First-principles data

Compound	Space group	System	Functional	Electron work function [eV]
(11-20) SrCaNiZn surface	R3m, no. 160	4.2 Å film	HISS	2.65
MgIr$_{4}$	-	(110)-oriented film, about 13 Å thick ({210} on the underlying cubic axes), with Cu for the outermost Ir	optB88-vdW	4.80
(010) ZrTe$_{2}$ surface	C2/m, no. 12	7.7 Å film	PBEsol	4.68
(001) Y$_{2}$Pt$_{6}$Al surface	C2/m, no. 12	6.0 Å film	HSE06	4.47
PdNi2InSb	P3m1	(11-20) surface, 8.4 Å film	r²SCAN+rVV10	4.71
(010) TaNbMoP$_{3}$ surface	Cm, no. 8	8.2 Å film	PBEsol	4.28
(110) ZrPdAg surface	I4mm, no. 107	12.3 Å film	TASK	3.85
(101) Pd$_{2}$AgCu$_{3}$ surface	P4/mmm, no. 123	5.7 Å film	r²SCAN+rVV10+SOC	4.59